DFT results

Crystal; Space group; Case; Theory; Remark; Result
NbVW2; #216; -; r2SCAN+rVV10; -; density of states within about 0.4 eV of the Fermi energy 0.824 states/eV per atom
Fe3Te8; #148; -; DFT-r2SCAN; -; "density of states within about 0.4 eV of the Fermi energy 0.416 states/eV per atom; spin polarization ratio near the Fermi energy -1.32 %; largest on-site spin moment 1.812 μB"
WRh5; #189; -; DFT-PBEsol; -; density of states within about 0.4 eV of the Fermi energy 1.018 states/eV per atom
NbMo2Se2Te4; #156; neutral Te-site vacancy (VTe) (site 3 of 4), cell size N_atoms = 36; rVV10; doubtful: the cells may differ in a second way, such as a distortion that only some of them made, so their differences needn't come from the stated change; density of states within about 0.4 eV of the Fermi energy 0.498 states/eV per atom
Co5Al6; #12; substitutional Ga on the Al site (GaAl) (12-fold site), sublattice concentration 1/18; DFT-HSE06; -; density of states within about 0.4 eV of the Fermi energy 0.255 states/eV per atom
Ta4W4Mo3; #12; -; MGGAC; -; density of states within about 0.4 eV of the Fermi energy 0.536 states/eV per atom
Hf2ZrAgN; #10; substitutional P on the N site (PN), sublattice concentration 1/6; DFT-HSE06; -; density of states within about 0.4 eV of the Fermi energy 0.372 states/eV per atom
CoPd4; #12; -; DFT-PBEsol; doubtful: it relaxed to a cell whose proportions differ from the given one's by over 8%; "density of states within about 0.4 eV of the Fermi energy 1.326 states/eV per atom; spin polarization ratio near the Fermi energy -30.04 %; largest on-site spin moment 2.042 μB"